First-principles data

1. monoclinic Ag$_{3}$BiTe$_{4}$ in C2/m, #12, S dopant on a Te site (STe) (next to 4 Ag and 2 Bi), 1 in every 12 substituted: HISS DOS within ~0.4 eV of E$_{F}$ 0.337 states/eV per atom
2. tetragonal CoAl$_{2}$ in P4/mmm, #123, neutral antisite Al on the Co sublattice (AlCo), 24-atom supercell: DFT-LDA DOS within ~0.4 eV of E$_{F}$ 0.483 states/eV per atom
3. tetragonal ordered YTe$_{0.5}$Se$_{0.5}$ in P4mm, #99: HSE DOS within ~0.4 eV of E$_{F}$ 0.426 states/eV per atom
4. monoclinic HfNi$_{2}$Te$_{3}$ in C2/m, #12: r²SCAN+rVV10 DOS within ~0.4 eV of E$_{F}$ 0.774 states/eV per atom